Computed values

r²SCAN run on (10-12)-oriented Nb3Mo2Si3C surface (P63/mcm, no. 193) finished: surface energy σ = 2.44 J/m^2
r²SCAN run on BiTi3O6 (P-1, no. 2) finished: mean atomic volume = 15.2 Å^3/atom
r²SCAN run on CaYAlTiO6 (P21, no. 4) finished: mean atomic volume = 10.7 Å^3/atom
r²SCAN run on La4Cu2O (I4/mmm, no. 139) finished: mean atomic volume = 25.6 Å^3/atom